- amorphous InGaZnO$_{4}$ with a low mass density of 4.75 g cm⁻³, O atom (bonded to 3 Ga at 1.88 to 2.04 Å), melt-quench model no. 7, without defects: HSE06 on r2SCAN geometries (remark: such values missed their lab check; a learned potential made the glass) ¹⁷O NMR quadrupolar coupling parameter C_Q 5.94 MHz
- amorphous 1:3:2 indium-gallium-zinc oxide, O atom (bonded to 3 Ga; 3.29 Å from the defect) at an O vacancy holding one H (charge -1; as H on metal; the missing O was bonded to 1 In, 1 Ga and 2 Zn; nearest metals Zn at 1.4 Å, Ga at 1.6 Å, Zn at 2.3 Å, In at 2.4 Å and Ga at 3.4 Å): DFT (r2SCAN) (remark: such values missed their lab check; a learned potential made the glass; it may ionize in a larger cell; metals trap two of the electrons, and in HSE06 such forms are almost never as stable as charge +1; the sign means little, as η is near 1) ¹⁷O NMR quadrupolar coupling parameter C_Q 4.73 MHz, EFG tensor asymmetry 0.91
- amorphous 1:2:1 indium-gallium-zinc oxide, O atom (bonded to 1 In and 2 Ga at 1.81 to 2.13 Å), melt-quench model no. 1, without defects: LAK on r2SCAN geometries (remark: such values missed their lab check; a learned potential made the glass; the sign means little, as η is near 1) ¹⁷O NMR quadrupolar coupling parameter C_Q 4.94 MHz
- amorphous 4:1:1 indium-gallium-zinc oxide, O atom (bonded to 4 In; 2.71 Å from the defect) at an O vacancy holding two H (charge 0; as two H on metals; the missing O was bonded to 3 In and 1 Zn; nearest metals In at 2.1 Å, In at 2.1 Å, In at 2.1 Å, In at 3.3 Å and In at 3.8 Å): DFT (r2SCAN) (remark: such values missed their lab check; a learned potential made the glass; includes a lasting rearrangement of the glass; the sign means little, as η is near 1) ¹⁷O NMR quadrupolar coupling parameter C_Q 2.47 MHz, EFG tensor asymmetry 0.93
- amorphous 1:1:2 indium-gallium-zinc oxide, O atom (bonded to 3 In and 1 Zn; 2.14 Å from the defect) at an O vacancy (charge +2; the missing O was bonded to 3 In and 1 Zn; nearest metals In at 2.1 Å, In at 2.2 Å, Zn at 2.4 Å, In at 2.8 Å and Zn at 3.5 Å): HSE06 on r2SCAN geometries (remark: such values missed their lab check; a learned potential made the glass; includes a lasting rearrangement of the glass) ¹⁷O NMR quadrupolar coupling parameter C_Q 1.43 MHz
- amorphous In-Ga-Zn oxide (In:Ga:Zn = 2:1:3), O atom (bonded to 1 In and 3 Zn; 3.94 Å from the defect) at interstitial H (charge +1; as a hydroxyl; nearest metals Zn at 2.3 Å, In at 2.3 Å, Zn at 2.4 Å, Ga at 2.7 Å and Zn at 3.0 Å): LAK on r2SCAN geometries (remark: such values missed their lab check; a learned potential made the glass) ¹⁷O NMR quadrupolar coupling parameter C_Q -2.96 MHz
- amorphous 5:1:3 indium-gallium-zinc oxide, O atom (bonded to 3 In and 1 Ga; 2.88 Å from the defect) at an O vacancy (charge +2; the missing O was bonded to 3 In and 1 Zn; nearest metals In at 2.3 Å, In at 2.7 Å, Zn at 2.7 Å, In at 2.8 Å and In at 3.4 Å): DFT (r2SCAN) (remark: such values missed their lab check; a learned potential made the glass; includes a lasting rearrangement of the glass) ¹⁷O NMR quadrupolar coupling parameter C_Q -4.48 MHz, EFG tensor asymmetry 0.51
- amorphous In-Ga-Zn oxide (In:Ga:Zn = 4:2:3), O atom (bonded to 1 In and 2 Ga; 3.56 Å from the defect) at an O vacancy holding one H (charge -1; as H on metal; the missing O was bonded to 3 In; nearest metals In at 1.7 Å, In at 2.1 Å, In at 2.3 Å, Ga at 3.0 Å and Zn at 3.1 Å): LAK on r2SCAN geometries (remark: such values missed their lab check; a learned potential made the glass; it may ionize in a larger cell; metals trap two of the electrons, and in HSE06 such forms are almost never as stable as charge +1) ¹⁷O NMR quadrupolar coupling parameter C_Q 5.20 MHz